Simulation summary

- the reaction HCN* → CH* + N* on Ru(0001): harmonic transition-state theory on r²SCAN+rVV10//rev-vdW-DF2 (remark: the same calculation in rev-vdW-DF2 missed its lab check on barriers) log10(kf/s⁻¹) at 200 °C 6.1, log10(kf/s⁻¹) at 300 °C 7.3, log10(kf/s⁻¹) at 400 °C 8.2, log10 kb (s⁻¹ per site, unit coverages) at 300 °C -3.3, log10 of the probability of reaction per surface impingement from the gas at 300 °C 0.0
- elementary step Al(CH3)2* + TiF4* → Al(CH3)2F* + TiF3* on Al-terminated Al3Ti(110): harmonic transition-state theory on RPBE//rev-vdW-DF2 (remark: the saddle has no imaginary mode on a rigid slab) log₁₀(k1/s⁻¹), forward step, per site with θ = 1 for each adsorbed reactant, T = 200 °C 5.9, log₁₀(k1/s⁻¹), forward step, per site with θ = 1 for each adsorbed reactant, T = 300 °C 7.1, log₁₀(k1/s⁻¹), forward step, per site with θ = 1 for each adsorbed reactant, T = 400 °C 7.9, log10 kb (s⁻¹ per site, unit coverages) at 300 °C 10.6
- reaction Ni(tmeda)* → Ni* + tmeda* on Al/Ni-terminated NiAl(110), tmeda: tetramethylethylenediamine: harmonic transition-state theory on optB88-vdW//rev-vdW-DF2 (remark: the same calculation in rev-vdW-DF2 missed its lab check on barriers; DFT didn't follow the whole path) log10(kf/s⁻¹) at 200 °C 3.4, log10(kf/s⁻¹) at 300 °C 5.1, log10(kf/s⁻¹) at 400 °C 6.2, log10 kb (s⁻¹ per site, unit coverages) at 300 °C 10.1
- dissociation of adsorbed BN into adsorbed B and N on Rh(111): harmonic transition-state theory on RPBE//rev-vdW-DF2 log10(kf/s⁻¹) at 200 °C 0.7, log10(kf/s⁻¹) at 300 °C 2.8, log10(kf/s⁻¹) at 400 °C 4.3, log10 kb (s⁻¹ per site, unit coverages) at 300 °C 1.5
- the reaction Rh(CH3CH(CH2)CH3)F2* → RhF2* + CH3CH(CH2)CH3* on Al/Rh-terminated RhAl(110): harmonic transition-state theory on r²SCAN+rVV10//rev-vdW-DF2 (remark: the same calculation in rev-vdW-DF2 missed its lab check on barriers; no saddle, as the path falls straight to the products) log10(kf/s⁻¹) at 200 °C 3.7, log10(kf/s⁻¹) at 300 °C 5.2, log10(kf/s⁻¹) at 400 °C 6.3, log10 kb (s⁻¹ per site, unit coverages) at 300 °C 9.0
- reaction Mo(cyclo[CCHCHCHCH])(Cp)* → Mo(Cp)* + cyclo[CCHCHCHCH]* on Mo(110): harmonic transition-state theory on rev-vdW-DF2 (remark: this method missed its lab check on barriers) log10(kf/s⁻¹) at 200 °C 2.0, log10(kf/s⁻¹) at 300 °C 3.8, log10(kf/s⁻¹) at 400 °C 5.1, log10 kb (s⁻¹ per site, unit coverages) at 300 °C 5.7
- C2H6* → 2 CH3* on the Si-terminated PtSi(011) surface (b < a < c): harmonic transition-state theory on RPBE//rev-vdW-DF2 (remark: the reactant is unbound in this method, so this means little) log10(kf/s⁻¹) at 200 °C -6.7, log10(kf/s⁻¹) at 300 °C -3.4, log10(kf/s⁻¹) at 400 °C -1.0
- bond scission of adsorbed SiICH3 that gives CH3* and SiI* on the Si-terminated (10-12) surface of NbSi2: harmonic transition-state theory on RPBE//rev-vdW-DF2 (remark: the surface itself rearranges) log10(kf/s⁻¹) at 200 °C 0.5, log10(kf/s⁻¹) at 300 °C 2.5, log10(kf/s⁻¹) at 400 °C 4.0
- the reaction SiN(CH3)2* → N(CH3)2* + Si* on Si-terminated CoSi2(111): harmonic transition-state theory on rev-vdW-DF2 (remark: this method missed its lab check on barriers; the saddle has no imaginary mode on a rigid slab) log10(kf/s⁻¹) at 200 °C 8.1, log10(kf/s⁻¹) at 300 °C 8.9, log10(kf/s⁻¹) at 400 °C 9.4, log10 kb (s⁻¹ per site, unit coverages) at 300 °C 10.4
- reaction Si2* → 2 Si* on Si-terminated Mo3Si(110): harmonic transition-state theory on rev-vdW-DF2 (remark: this method missed its lab check on barriers) log10(kf/s⁻¹) at 200 °C 8.1, log10(kf/s⁻¹) at 300 °C 8.9, log10(kf/s⁻¹) at 400 °C 9.5, log10 kb (s⁻¹ per site, unit coverages) at 300 °C 8.9
- the reaction TiCl* + H* → Ti* + HCl* on Si-terminated TiSi(210) (axes b < c < a): harmonic transition-state theory on optB88-vdW//rev-vdW-DF2 (remark: the same calculation in rev-vdW-DF2 missed its lab check on barriers; no saddle was found on the path) log₁₀(k1/s⁻¹), forward step, per site with θ = 1 for each adsorbed reactant, T = 200 °C -11.8, log₁₀(k1/s⁻¹), forward step, per site with θ = 1 for each adsorbed reactant, T = 300 °C -7.0, log₁₀(k1/s⁻¹), forward step, per site with θ = 1 for each adsorbed reactant, T = 400 °C -3.7, log10 kb (s⁻¹ per site, unit coverages) at 300 °C 12.3
- splitting of chemisorbed MoF3 into adsorbed MoF2 and a fluorine adatom on Si-terminated MoSi2(112) with the tetragonal structure: harmonic transition-state theory on r²SCAN+rVV10//rev-vdW-DF2 (remark: the same calculation in rev-vdW-DF2 missed its lab check on barriers; further bonds break past the saddle) log10(kf/s⁻¹) at 200 °C 12.0, log10(kf/s⁻¹) at 300 °C 12.1, log10(kf/s⁻¹) at 400 °C 12.3